Crystal, System, Functional, Remark, Result
monoclinic ZrO₂(1̄11) hydroxylated to 4.5 bridging OH nm⁻², "ordered monolayer of the aminosilane C10H17NSi (O-H* + R-SiMe2(NMe2) → O-SiMe2R* + HNMe2, R = phenyl), grafting density 2.25 molecules/nm², 1 per simulation cell", r²SCAN+rVV10 on rev-vdW-DF2 geometries, not checked against measurements, "reaction energy per molecule (from the uncoated surface and the gas, negative if favourable) -1.34 eV"
"breaking of the Al-P bond in a cluster model of AlP, AlCl₂(H₂O)-PH₂, on reaction with HCl in the aqueous phase", "reactants plus 3 explicit H2O, preformed etchant complex conc. 1 M, incoming group attaches to the metal first", ωB97M-V/C-PCM//B3LYP-D4, this method missed its lab check; includes the metal's uptake of water; the metal may hold too few waters, Gibbs energy of the product complex relative to the separated reactants (25 °C) -101.6 kJ/mol